Compound & Symmetry & Case & measured & Functional & Result \\
\hline
ZrMoN2 & R-3m & on the lattice of TiMoN2 & - & PBE & D(E) averaged from about 0.2 eV below to about 0.2 eV above E_F 0.429 states/eV per atom; Fermi velocity averaged over the Fermi surface 6.197 10⁵ m/s \\
Au & I4/mmm & - & Au (fc cubic, Fm-3m): density = 19.3 g/cm³ (293 K) & PBEsol & a 3.455 angstrom; unit cell dimension c 2.874 angstrom; mass per unit volume 19.07 g cm⁻³; avg. NN distance r_NN 2.834 angstrom \\
MnSnSe3 & R3, #146 & without spin polarization & - & PBE & a 6.814 angstrom; unit cell dimension c 16.81 angstrom; mass per unit volume 6.052 g cm⁻³; avg. NN distance r_NN 2.510 angstrom \\
ordered Al0.75Ga0.25P & P-43m, #215 & - & - & PET-OMAD-S (machine-learned potential) & G_VRH 43.19 GPa; E_VRH 110.2 GPa; elastic stiffness constant C11 120.5 GPa; elastic stiffness constant C12 62.41 GPa; elastic stiffness constant C44 56.33 GPa; Poisson's ratio ν_H in the Hill approximation 0.276 \\
germanium monosulfide (GeS) & F-43m, #216 & - & GeS (amorphous): density = 3.31 g/cm³ & rev-vdW-DF2 & mass per unit volume 3.131 g cm⁻³; avg. NN distance r_NN 2.622 angstrom; a 6.056 angstrom; d_min(Ge–any atom) 2.622 angstrom \\
ThPd2Si2 & I4/mmm, #139 & +1.6% (001) biaxial strain & - & PBEsol & lowest q = 0 optical phonon frequency ν_opt (minus sign if imaginary) 97.29 cm^-1 \\
Mg4GeSiO8 & F-43m, #216 & - & - & PBE0+D3(BJ)-ATM & computed band gap 6.68 eV \\
BiMnS3 & C2/m, #12 & (010) biaxial strain, ε_∥ = +2.25%, ε_⊥ = 0 & - & rev-vdW-DF2 & net magnetization 0.00 μB per atom \\